At the DFT-PBE level, monoclinic Cu₃Sb₄Se₈ (Pm) shows a net magnetization of 0.0 μB/atom.